Simulation summary

In₆P₂As₃Sb (110) [P2/m], 3.4 Å film
functional: DFT-PBEsol
γ_surf: 0.71 J/m²

Ba3Sr3Mg2 [Immm], (010) surface, 8.9 Å film
functional: DFT-PBEsol
γ_surf: 0.42 J/m²

Mn₃IrSi (110) [P2₁3], 8.8 Å film
functional: DFT-PBEsol
remark: doubtful
γ_surf: 2.21 J/m²

La₃Ru₂Cu₄ (010) [C2/m], 4.2 Å film
functional: vdW-DF3-opt2
remark: doubtful: it includes the strain energy of another functional's geometry
γ_surf: 1.25 J/m²

VCo₂Ga₃ (110) [P4/mmm], 3.9 Å film
functional: DFT-r2SCAN
γ_surf: 1.71 J/m²

FeCr₂Se₄ (110) [C2/m], 13.6 Å film
functional: DFT-HSE06
remark: doubtful: it includes the strain energy of another functional's geometry
γ_surf: 0.24 J/m²

orthorhombic perovskite ScCrO₃ (001), 5.0 Å film
functional: DFT-r2SCAN
remark: not the ground state
γ_surf: 1.85 J/m²

In₂ZrTe₃ (010) [C2/m], 6.4 Å film
functional: DFT-r2SCAN
γ_surf: 0.55 J/m²

InGa₃Al₂N₆ (101̄0) [P31m], 4.8 Å film
functional: r2SCAN+rVV10
γ_surf: 2.43 J/m²

Ta₅Mo (101̄0) [P3̄m1], 12.0 Å film
functional: EAM (force field)
γ_surf: 2.47 J/m²

Ta [Im-3m], (311) surface, 6.4 Å film
functional: PET-MAD-S 1.6 (machine-learned potential)
γ_surf: 3.01 J/m²
experiment: Ta (bcc, Im-3m): mean surface energy 2.8 J/m²

HfZrB4 [P6/mmm], (11-20) surface, 7.9 Å film
functional: r2SCAN+SOC
remark: doubtful: it includes the strain energy of another functional's geometry
γ_surf: 3.64 J/m²

Si₂C (100) [I4̄m2], 9.7 Å film
functional: DFT (LDA)
remark: doubtful: it includes the strain energy of another functional's geometry
γ_surf: 1.65 J/m²

Cs2MnSnTe4 [Fddd], (001) surface, 6.3 Å film
functional: SevenNet-0 (machine-learned potential)
γ_surf: 0.06 J/m²

Y3Cu [P4/mmm], (110) surface, 4.9 Å film
functional: DFT-PBEsol
γ_surf: 1.01 J/m²

La2AuGe [P4/mmm], (110) surface, 10.3 Å film
functional: DFT-HSE06
remark: doubtful: it includes the strain energy of another functional's geometry
γ_surf: 0.71 J/m²

TaNb₂W₃ (110) [P4/mmm], 4.5 Å film
functional: DFT-HSE06
remark: doubtful: it includes the strain energy of another functional's geometry
γ_surf: 3.14 J/m²

La₂CoPtGe₄ (010) [Amm2], 4.3 Å film
functional: SevenNet-0 (machine-learned potential)
γ_surf: 0.91 J/m²

Ca₂NF (001) [Fd3̄m], 7.4 Å film
functional: DFT-HSE06
γ_surf: 0.63 J/m²

ZrPdIn₂ (110) [P4/mmm], 6.8 Å film
functional: DFT-PBEsol
γ_surf: 1.28 J/m²

WPd₅Cu₄ (110) [P4/mmm], 7.9 Å film
functional: DFT-PBEsol
γ_surf: 2.05 J/m²

Ca2Cu2Ga [C2/c], (010) surface, 11.1 Å film
functional: r2SCAN+D4
remark: doubtful: it includes the strain energy of another functional's geometry
γ_surf: 1.00 J/m²

CaAuCuGe2 [I-4m2], (100) surface, 8.5 Å film
functional: PET-OMAD-S (machine-learned potential)
γ_surf: 0.90 J/m²

LaCuNiGe₂ (100) [P4/nmm], 4.2 Å film
functional: DFT-HSE06
remark: doubtful: it includes the strain energy of another functional's geometry
γ_surf: 1.25 J/m²